Calculated properties

tetragonal ZrO2, temperature: 300; DFT-PBEsol; κL in the highest-conductivity direction (BTE, PBEsol, 300 K) 6.12 W/(m·K); PBEsol lattice thermal conductivity along the least conductive direction at 300 K 4.20 W/(m·K); lattice thermal conductivity anisotropy κ_max/κ_min at 300 K (PBEsol, BTE) 1.45; directionally averaged isotopically pure lattice thermal conductivity κ_lat at 300 K from the Boltzmann transport equation with the PBEsol functional 5.50 W/(m·K); PBEsol-BTE average phonon linewidth normalized by frequency at 300 K 5.2 %; mean free path at which the normalised cumulative κph reaches 0.5 at 300 K in PBEsol BTE calculations 3.1 nm
CaSb2Br2 (R-3m, no. 166); DFT-r2SCAN; calculated EP at the smallest direct gap 0.62 eV; calculated energy of the absorption threshold above the fundamental gap 0.11 eV